We ran r2SCAN+D4 on SiHClF6 (space group P1, No. 1) and found that its formation energy from the elements is -2.32 eV atom⁻¹.
When RuPdP6 (space group C2/m) is calculated with DFT (r2SCAN), the formation energy from the elements is -0.47 eV atom⁻¹.
When OsSbP (space group P21/c, No. 14) is calculated with r2SCAN+rVV10, the formation energy from the elements is -0.26 eV atom⁻¹.
When V2Os (space group P-3m1, No. 164) is calculated with DFT (r2SCAN), the formation energy from the elements is -0.43 eV atom⁻¹.
When AcGeBi (space group Cmcm, No. 63) is calculated with r2SCAN+rVV10, the formation energy from the elements is -0.81 eV atom⁻¹.
We ran DFT (r2SCAN) on Tc4CoGe3 (space group P4/mmm, No. 123) and found that its formation energy from the elements is -0.05 eV atom⁻¹.
We ran DFT (r2SCAN) on LaReCN2 (space group P4/mmm, No. 123) and found that its formation energy from the elements is -0.41 eV atom⁻¹.
We ran DFT (r2SCAN) on CaHfN2 (space group P4/nmm, No. 129) (non-spin-polarized) and found that its formation energy from the elements is -1.62 eV atom⁻¹.